| Formula | Space group | System | Functional | Remark | Result |
|---|---|---|---|---|---|
| AlFe₂Ni₂ | R3̄m | - | PET-OMat-S (machine-learned potential) | - | Hill-averaged shear modulus GH 45.63 GPa; Hill-averaged Young's modulus 125.8 GPa; c11 309.8 GPa; c12 130.6 GPa; c13 87.41 GPa; c33 320.2 GPa |
| hexagonal diamond silicon | P6₃/mmc | under +4.5% shear between [11̄00] and [0001] | SCC-DFTB (tight binding) | - | strain energy 6.865 meV atom⁻¹; shear stress 2.398 GPa |
| BaMg₂P₂ | I4/mmm | - | PBEsol | - | bulk elastic modulus 49 GPa |
| CSi3 | P-6m2 | +0.75% biaxial strain in the (0001) plane | HSE06 | - | electronic DOS in a window of about ±0.2 eV centered on the Fermi energy 0.089 states/eV per atom; strain energy 1.454 meV atom⁻¹; avg. in-plane stress (+ = tension) 1.974 GPa |
| Se₃Ti₂ | R3̄c | - | PBEsol+DMFT | - | highest long-lived on-site d-electron moment in the paramagnetic (PM) phase 0.292 Bohr magnetons; max. instantaneous d moment 1.556 Bohr magnetons; mass enhancement factor 1.310 |
| Mn₃Pt₂ | P4/mmm | - | PET-OMat-S (machine-learned potential) | not the ground state | frequency of the lowest Γ-point optical mode (negative values denote imaginary frequencies) 43.05 1/cm |
| AlFeMn₂ | P4/mmm | - | HSE06 | doubtful: it relaxed to a cell whose proportions differ from the given one's by over 8% | V/N 15 Å³/atom |
| Sc2ZrO | P63/mmc | - | PBEsol | - | bulk elastic modulus 107 GPa |
| V₂W | Fd3̄m | - | r2SCAN | - | frequency of the lowest Γ-point optical mode (negative values denote imaginary frequencies) 151.5 1/cm |
| AgGaZr₂ | P4/mmm | - | PBEsol | - | bulk elastic modulus 118 GPa |
| In7P2As4Sb | R3m | - | PBEsol | - | formation energy from the elements -0.2 eV per atom |
| Au₂Y₃ | Cmmm | - | SOGGA | - | electronic DOS in a window of about ±0.2 eV centered on the Fermi energy 1.054 states/eV per atom |
| S₂Sb₂Te | R3̄m | - | optB86b-vdW | - | electron band mass 0.14 m₀ |
| TiAu4Zn3 | P4/mmm | - | PET-OMAD-S (machine-learned potential) | without LO-TO splitting | highest-frequency Γ mode without LO–TO splitting 220 1/cm |
| Al₆IrRhTi | P4mm | - | LDA | - | calculated E_gap 0.0 eV |
| NbO₅Sb | P4/n | - | r2SCAN | - | formation energy from the elements -2.0 eV per atom |